[SevenNet-l3i5 (machine-learned potential)] rhombohedral TiNb5N6 (R32, #155): lowest zone-centre optic mode frequency (negative when imaginary) = 169.9 cm^-1